crystal & space group & system & method & remark & result \\
\hline
tetragonal YNb2Pd9 & P4/mmm & v_{Nb}^{0}, 24 atoms per supercell & GGA-PBEsol & - & density of states within about 0.4 eV of the Fermi energy 0.422 states/eV per atom \\
(11-20)-oriented trigonal MoZnInF6 surface & P312 & slab thickness = 8.2 Å & HSE & - & theoretical E_gap 3.0 eV \\
orthorhombic AgAlO2 & - & S_{O} (3-fold site), substituted fraction x = 1/16 & GGA-PBEsol & doubtful: two programs disagree under PBEsol & substitutional energy 2.5 eV \\
tetragonal Hf2ZrNi4As4 & I-42m & - & B1WC & - & theoretical E_gap 1.0 eV \\
(100)-oriented tetragonal Y5PtSe4 surface & I4/mmm & slab thickness = 8.0 Å & r2SCAN+D3(BJ) & doubtful: it includes the strain energy of another functional's geometry & E_surf 1.3 J/m^2 \\
SrAl2 & P6/mmm & (11-20) surface, 11.6 Å film & LDA & - & density of states within about 0.2 eV of the Fermi energy 0.816 states/eV per atom \\
TiCo2NiSi2 & P21/m & (010) surface, 7.3 Å film & HSE & doubtful: it includes the strain energy of another functional's geometry & E_surf 2.6 J/m^2 \\
La5Sn2O12 & C2/m & Tl substituting for Sn, 1 in 4 & GGA-PBEsol & - & density of states within about 0.4 eV of the Fermi energy 0.907 states/eV per atom \\
tetragonal MnIrPtGa & I-4m2 & v_{Ga}^{0}, 32 atoms per supercell & GGA-PBEsol & - & density of states within about 0.4 eV of the Fermi energy 0.436 states/eV per atom; M_tot per cell 0.069 μ_B; largest local spin magnetic moment μ_spin 3.492 μ_B \\
(110)-oriented tetragonal PtIn5 surface & I4/mcm & slab thickness = 10.5 Å & vdW-DF-C09 & - & density of states within about 0.2 eV of the Fermi energy 0.532 states/eV per atom \\
scheelite-type ZrGeO4 & - & Rh_{Zr}, substituted fraction x = 1/8 & PET-OMat-S+D3(BJ) (machine-learned potential) & - & substitutional energy 10.8 eV \\
(11-20)-oriented trigonal Nb2Ru surface & P-3m1 & slab thickness = 9.0 Å & HSE & - & theoretical E_gap 0.0 eV \\
monoclinic ordered SnS1.6Se0.4 & C2/m & ultrathin sheet, thickness 1 layer & rVV10 & - & EA 5.5 eV \\
MgLaPdSi2 & I-4m2 & - & GGA-PBEsol & - & bulk modulus B 102 GPa \\
monoclinic CaB2S4 & Cc & v_{S}^{0} (site 4 of 4), 42-atom cell, μi = μi(pure element) & LDA & doubtful: it includes the strain energy of another functional's geometry & defect formation enthalpy ΔHf 1.9 eV \\
Sr2CdO3 & P-3m1 & - & r2SCAN+D4 & - & E_form -2.4 eV/atom \\
monoclinic ordered Ga0.75Al0.25P0.5As0.5 & Pm & Al_{Ga}^{0} (site 2 of 3), 32-atom cell, μi = μi(pure element) & HSE & doubtful: it includes the strain energy of another functional's geometry & defect formation enthalpy ΔHf -0.4 eV \\
(11-20)-oriented rhombohedral Cs3K2AuAs2 surface & R-3m & slab thickness = 11.9 Å & GGA-PBEsol & - & EA 1.8 eV \\
TaMnRuGa & F-43m & neutral Mn-on-Ru antisite, 32-atom cell, from the pure elements & MACE-MPA-0 (machine-learned potential) & - & defect formation enthalpy ΔHf 0.8 eV \\
trigonal HfNbPtS6 & P3m1 & Pt_{i}^{0}, 36 atoms per supercell & r2SCAN+D3(BJ) & - & largest host-atom relaxation distance 0.094 Å \\
monoclinic ordered Ba1.5Ca0.5PdO3 & C2 & - & vdW-DF-cx & - & mixing enthalpy with respect to Immm Ba2PdO3 and Immm Ca2PdO3 26.09 meV per atom \\
BaPdGa & - & (110) film, about 10 Å thick (on the ordered crystal's own axes), with Sr for the outermost Ba & r²SCAN & - & work function φ 2.4 eV \\
tetragonal YB4 & P4/mbm & Al_{B} (site 1 of 3), substituted fraction x = 1/32 & LDA & doubtful: it includes the strain energy of another functional's geometry & substitutional energy 5.3 eV \\
CaRhGe2 & C2/m & - & r²SCAN & - & lattice parameter a 16.39 Å; b-axis length 8.867 Å; c lattice constant 4.401 Å \\